Simulation summary

The 119Sn Mössbauer parameters of ScZrSn2 (P2/c, No. 13) was studied in r2SCAN meta-GGA, where its ⟨δ⟩ relative to CaSnO3 or SnO2 equals 1.84 mm/s.